PBE gives ordered Zn2Ge0.5Si0.5O4 (I-4, #82) a unit-cell parameter a of 7.169 Å, a c-axis lattice parameter of 6.626 Å, a mass density of 4.780 g/cm³ and an average nearest-neighbor distance of 1.792 Å.